Simulation summary

With rVV10, we obtain for substitutional iron on the molybdenum site in monoclinic MoW3S3Se5 in Pm, #6 (1 in 4) a calculated gap between filled and empty levels of 0.170 eV. With HSE, we obtain for Zn substituting for Co in La2CoAlO6 in R-3 (1 in 4) a calculated gap between filled and empty levels of 0.000 eV, a net spin moment of the cell of 1 μB and a largest spin moment on one atom of 0.057 μB. With LDA, we obtain for orthorhombic ordered Mg0.75Hg0.25S in Cmmm, #65 a calculated gap between filled and empty levels of 0.040 eV. Calculations on substitutional cobalt on the tin site in stannite-type SnCdCu2S4 (1 in 4) with GGA-PBEsol (remark: doubtful: the moment doesn't fit the electron count, so bands are partly filled on this k-mesh) yield a calculated gap between filled and empty levels of 0.000 eV. With vdW-DF-C09, we obtain for HfZrSn2S8 in P2/m a calculated gap between filled and empty levels of 0.000 eV. With sX-LDA, we obtain for substitutional arsenic on the phosphorus site (8-fold site) in orthorhombic K2P3 in Fmmm, #69 (8.33% As) a calculated gap between filled and empty levels of 0.811 eV. Calculations on a neutral vacancy on the indium sublattice (site 2 of 8) in rhombohedral ordered InAs0.375Sb0.625 in R3m, #160 (48-atom cell) with B3LYP (remark: doubtful) yield a calculated gap between filled and empty levels of 0.000 eV and a net spin moment of the cell of 1 μB. Calculations on substitutional germanium on the antimony site in rhombohedral Cs3SbTe3 in R3m, #160 (1 in 4) with GGA-PBEsol yield a calculated gap between filled and empty levels of 0.259 eV. Calculations on substitutional rhodium on the zinc site in chalcopyrite ZnGeAs2 in I-42d, #122 (1 in 8) with BLYP yield a calculated gap between filled and empty levels of 0.000 eV. Calculations on rhombohedral Sb4Te3 in R-3m, #166 with HSE yield a calculated gap between filled and empty levels of 0.027 eV. Calculations on substitutional arsenic on the sulfur site in stannite SnCdAg2S4 (1 in 16) with PBEsol+D3 yield a calculated gap between filled and empty levels of 0.000 eV. With HSEsol, we obtain for substitutional nickel on the cobalt site in monoclinic CrCoLi2O4 in P2/m, #10 (1 in 8) a calculated gap between filled and empty levels of 2.139 eV, a net spin moment of the cell of 1 μB and a largest spin moment on one atom of 2.536 μB. Calculations on substitutional nitrogen on the oxygen site (site 4 of 8) in monoclinic ZnCdGeO4 in Cm, #8 (12.5% N) with r²SCAN-L yield a calculated gap between filled and empty levels of 0.183 eV. With AM05, we obtain for substitutional platinum on the zirconium site in c-Zr3N4 in I-43d, #220 (1 in 12) a calculated gap between filled and empty levels of 0.078 eV. Calculations on substitutional gallium on the cadmium site in tetragonal ordered Cd0.25Hg0.75Se in I-42m, #121 (1 in 4) with r²SCAN yield a calculated gap between filled and empty levels of 0.000 eV. Calculations on substitutional lead on the gallium site (site 4 of 4) in rhombohedral Ga6AsSb5 in R3, #146 (1 in 12) with HSE yield a calculated gap between filled and empty levels of 0.000 eV.